In₂O₃ (Ia-3) doped with lanthanum to 9.5×10²⁰ cm⁻³ (3.12% of the indium sites), periodic supercell, dopant charge state q = 0, site next to 6 O, undoped r2SCAN cell parameters, site point group 2, SOC not included by LAK on r2SCAN geometries (remark: not checked against measurements; another form is close in energy, and other methods may prefer it) → rms electron–impurity matrix element times supercell volume at momentum transfer 0.62 Å⁻¹, 1.21 eV from the band edge 51 eV Å³
alpha-Al2O3 [R-3c], Si on Al's site, charge +1, C3 symmetry, atom: the defect's Si, with 6 O as neighbours by r2SCAN meta-GGA → highest local vibrational mode (LVM) frequency with only this atom allowed to move 529 cm-1, middle principal Einstein frequency of the atom with the rest of the lattice held fixed 528 cm-1, Einstein wavenumber along the softest principal axis (all other atoms fixed) 505 cm-1
zinc-blende InAs [F-43m], interstitial Si, charge +2, no free-carrier scattering, 1e20 defects/cm³ by r2SCAN + T-matrix and Boltzmann transport (remark: this method missed its lab check on dopants that give free carriers; the defect's scattering is probably a little low; the host's gap nearly or wholly closes in this functional) → κL (300 K, massless defect, IFC perturbation only) 15.7 W/m-K
amorphous InGaZnO4 of low density (5.24 g/cm³), O atom (of a hydroxyl; neighbours In at 2.22 Å (which has 5 O), In at 2.25 Å (6 O), In at 2.30 Å (5 O); H at 0.969 Å; 0.97 Å from the defect) at interstitial H (charge +1; as a hydroxyl; nearest metals In at 2.6 Å, In at 2.7 Å, In at 2.7 Å, Zn at 2.7 Å and Zn at 3.6 Å), 1 eV broadening, energy scale calibrated to ZnO's measured peak by r2SCAN with half a core hole (remark: not checked against measurements; a learned potential made the glass) → O K-edge σ_abs at peak 1 of 3 0.98 Mb, X-ray absorption cross-section σ at the 2nd of 3 O K-edge peaks 1.03 Mb, O K-edge XANES peak cross-section (peak 3 of 3) 0.55 Mb